Computed values

1. intermetallic AgCu3Al12 [Fmmm], Au dopant on a Cu site (Au_Cu) (next to 4 Ag and 8 Al), substitution level 1/6: r2SCAN+rVV10 substitution energy -0.26 eV